First-principles data

We ran PBE on Pb₅S₄Se (C2/m) and found that its cell volume per atom is 28 Å³ per atom.

We ran LDA on the orthorhombic TiNiSi(100) surface (t_film = 12.3 Å) and found that its workfunction is 4.7 eV.

When the Ba₂S₃(110) surface (I4₁md) (t_film = 4.3 Å) is calculated with PBE, the ionisation energy is 4.3 eV.

We ran PBE on Si₃CGe₂ (P3m1) and found that its density of states N(E) averaged over approximately EF ± 0.2 eV is 0.129 states/eV per atom.